Calculated properties

r2SCAN+rVV10 gives rhombohedral Ni3S2(10-11) surface (film thickness 12.2 Å) a DOS near EF (about ±0.2 eV) of 0.521 states/eV per atom.
PBE gives TiTaN(100) surface (Cmmm, no. 65) (film thickness 3.5 Å) a DOS near EF (about ±0.2 eV) of 0.828 states/eV per atom.
r2SCAN+D3(BJ) predicts that β-LiPb(110) surface (film thickness 7.4 Å) has a DOS near EF (about ±0.2 eV) of 0.306 states/eV per atom.
PBEsol gives HfTi2N3 (I4/mmm, no. 139) a DOS near EF (about ±0.2 eV) of 0.360 states/eV per atom, a shear modulus (VRH average) of 182.2 GPa, a Hill Young's modulus EH of 450.8 GPa, a C11 of 540.3 GPa, a C12 of 223.4 GPa and a C13 of 116.5 GPa.
LDA gives B19 TiPt(100) surface (Pmma, no. 51) (film thickness 11.4 Å) a DOS near EF (about ±0.2 eV) of 1.021 states/eV per atom.
PBEsol predicts that MnNiTe2(11-20) surface (R-3m, no. 166) (film thickness 3.8 Å) (remark: doubtful) has a DOS near EF (about ±0.2 eV) of 0.788 states/eV per atom, a spin polarization near EF of 76.41 % and a largest atomic spin magnetic moment of 3.823 μ_B.
PBE predicts that the (0001) surface of hcp Cu (P63/mmc) (8.2 Å film) has a DOS near EF (about ±0.2 eV) of 0.363 states/eV per atom.
PBEsol predicts that Ni2GeSi(100) surface (Pmn21, no. 31) (film thickness 6.7 Å) has a DOS near EF (about ±0.2 eV) of 0.438 states/eV per atom.